Calculated properties

According to DFT (r2SCAN), Ga₃PdAgRhY₃ (P-6) (+0.75% uniaxial strain along [11-20]) has a mean transverse strain ε_trans of -0.287 %. At the hybrid DFT (HSE06) level, Y6WO12 (R-3) (+1% uniaxial strain along [0001]) shows a mean transverse strain ε_trans of -0.263 %. According to DFT (r2SCAN), Al₂Ga₅As₅Sb₂ (R3m) (+1.5% uniaxial strain along [0001]) has a mean transverse strain ε_trans of -0.270 %. According to r²SCAN+D3(BJ), niobium disulphide (NbS₂) (R-3m) (+3% uniaxial strain along [1-100]) has a mean transverse strain ε_trans of -0.601 %. At the DFT-PBEsol level, the Co-Pt compound Co₃Pt (I4/mmm) (-3% uniaxial strain along [001]) shows a mean transverse strain ε_trans of 1.175 %. At the DFT-PBEsol level, CoPtPdNi5 (P4/mmm) (-1% uniaxial strain along [110]) shows a mean transverse strain ε_trans of 0.334 %. According to DFT-PBEsol, Al₂CoIr₂FeZr₂ (P-4m2) (+1% uniaxial strain along [001]) has a mean transverse strain ε_trans of -0.364 %. At the r²SCAN+rVV10 level, SnGeO₃ (R-3) (+1% uniaxial strain along [11-20]) shows a mean transverse strain ε_trans of -0.303 %. At the DFT-PBEsol level, the cesium copper cobalt sulfide CsCuCoS₂ (I-4m2) (+3% uniaxial strain along [001]) shows a mean transverse strain ε_trans of -0.667 %. At the rev-vdW-DF2 level, the manganese iridium oxide MnIr₃O₈ (R-3m) (+2% uniaxial strain along [11-20]) shows a mean transverse strain ε_trans of -0.863 %. At the DFT (r2SCAN) level, ordered In₂.₅Ga₀.₅Te₄ (I-4) (+3% uniaxial strain along [001]) shows a mean transverse strain ε_trans of -0.927 %. At the DFT (r2SCAN) level, ilmenite-type VCuO₃ (R-3) (+1.5% uniaxial strain along [0001]) shows a mean transverse strain ε_trans of -0.334 %. At the DFT (r2SCAN) level, the barium zinc selenide Ba₃ZnSe₄ (R-3c) (+1.6% uniaxial strain along [0001]) shows a mean transverse strain ε_trans of -0.311 %. At the DFT-PBEsol level, Y2ScAlO6 (R-3) (+0.8% uniaxial strain along [0001]) shows a mean transverse strain ε_trans of -0.099 %. At the DFT-PBEsol level, Fe3Sn2 (R-3m) (+3% uniaxial strain along [0001]) shows a mean transverse strain ε_trans of -0.474 %. According to DFT (r2SCAN), the calcium magnesium germanide CaMgGe (P-62m) (+0.8% uniaxial strain along [0001]) has a mean transverse strain ε_trans of -0.144 %. According to DFT (r2SCAN), HfSiC₂ (R3m) (+0.75% uniaxial strain along [0001]) has a mean transverse strain ε_trans of -0.177 %. According to DFT-PBEsol, the Fe-Co compound FeCo₈ (I4/mmm) (+1% uniaxial strain along [110]) has a mean transverse strain ε_trans of -0.359 %. According to DFT (r2SCAN), the magnesium lanthanum iridium germanide MgLaIrGe₂ (I-4m2) (+2.4% uniaxial strain along [001]) has a mean transverse strain ε_trans of -0.694 %. At the DFT (r2SCAN) level, the tantalum tungsten boride Ta₂WB₆ (R-3m) (+1% uniaxial strain along [11-20]) shows a mean transverse strain ε_trans of -0.284 %. At the r²SCAN+D3(BJ) level, ordered SbGaS₀.₅Se₂.₅ (P-3m1) (-0.5% uniaxial strain along [11-20]) shows a mean transverse strain ε_trans of 0.131 %. According to hybrid DFT (HSE06), the zinc indium selenide Zn₃In₂Se₆ (R3) (+2.25% uniaxial strain along [11-20]) has a mean transverse strain ε_trans of -0.558 %. According to DFT (r2SCAN), ZrPtAl (P-62m) (-3% uniaxial strain along [1-100]) has a mean transverse strain ε_trans of 1.201 %. At the DFT-PBEsol level, GaCrB₂O₆ (R-3) (+2.25% uniaxial strain along [0001]) shows a mean transverse strain ε_trans of -0.448 %.